[GGA-PBEsol] LuLaIr6B4 in P6/mmm: density of states within about 0.4 eV of the Fermi energy = 0.354 states/eV per atom
[r²SCAN] HfZrGe2Se8 in C222, on the lattice of HfZrTi2Se8: density of states within about 0.4 eV of the Fermi energy = 0.449 states/eV per atom
[GGA-PBE] hexagonal LaPt2B in P6222, +3% biaxial strain in the (0001) plane: density of states within about 0.4 eV of the Fermi energy = 0.366 states/eV per atom, E(ε) − E(0) = 13.53 meV atom⁻¹, half-trace of the in-plane stress tensor (compression negative) = 3.741 GPa
[r2SCAN+rVV10] NbWTe4 in Pmn21, +2.4% biaxial strain in the (100) plane: density of states within about 0.4 eV of the Fermi energy = 0.369 states/eV per atom
[LDA] hexagonal Nb2WMoS8 in P-6m2, +1% uniaxial strain along [11-20] (remark: doubtful): density of states within about 0.4 eV of the Fermi energy = 0.362 states/eV per atom
[GGA-PBEsol] trigonal Co2Cu in P-3m1: density of states within about 0.4 eV of the Fermi energy = 0.916 states/eV per atom, spin polarization near EF = -53.17 %, maximum site-projected spin moment = 1.579 Bohr magnetons
[GGA-PBEsol] rhombohedral CdMnSSe in R3m, +1% biaxial strain in the (0001) plane: density of states within about 0.4 eV of the Fermi energy = 0.157 states/eV per atom, maximum site-projected spin moment = 4.156 Bohr magnetons, E(ε) − E(0) = 1.298 meV atom⁻¹, half-trace of the in-plane stress tensor (compression negative) = 1.139 GPa
[rev-vdW-DF2] cubic PdSe2, -1.2% uniaxial strain along [001]: density of states within about 0.4 eV of the Fermi energy = 0.565 states/eV per atom, E(ε) − E(0) = 0.412 meV atom⁻¹, axial stress under uniaxial loading (tensile positive) = -0.631 GPa
[LDA] monoclinic Ni8GeSi7 in Pm, +1.5% biaxial strain in the (100) plane: density of states within about 0.4 eV of the Fermi energy = 0.306 states/eV per atom
[r2SCAN+rVV10] trigonal TaSi3C4 in P3m1: density of states within about 0.4 eV of the Fermi energy = 0.133 states/eV per atom
[GGA-PBEsol] tetragonal CoAl2 in I4/mmm: density of states within about 0.4 eV of the Fermi energy = 0.562 states/eV per atom
[PW91] Y5Ni2Bi in I4/mcm, +2.4% biaxial strain in the (001) plane (remark: doubtful: the average over energy may be far from the value at the Fermi level itself, and can even change the other way): density of states within about 0.4 eV of the Fermi energy = 1.018 states/eV per atom